We ran DFT (PBE) on SnSiGe2 [P3m1] (-0.8% biaxial strain in the (0001) plane) and found that its a is 4.148 Å, its lattice parameter c is 20.56 Å, its ρ is 4.750 g/cm³, its mean nearest-neighbour distance is 2.497 Å, its shortest Sn–neighbor distance in the first coordination shell is 2.600 Å and its maximum first-shell bond length around tin is 2.682 Å.

When PtRh2Ni3Al6 [Pmm2] (+1.5% biaxial strain in the (100) plane) is calculated with DFT (PBEsol), the a is 2.841 Å, the lattice parameter b is 5.927 Å, the lattice parameter c is 9.178 Å, the ρ is 7.938 g/cm³, the mean nearest-neighbour distance is 2.540 Å and the shortest Rh–neighbor distance in the first coordination shell is 2.552 Å.